DFT results

Q: What does vdW-DF2 give for Mg2PbSiSb4 (I-4) (+1.6% biaxial strain in the (001) plane)?
A: The E(ε) − E(0) is 2.269 meV per atom and the mean in-plane stress σ∥ (positive = tensile) is 0.614 GPa.